- PdGe (P213): r²SCAN net spin moment 0.0 Bohr magnetons per atom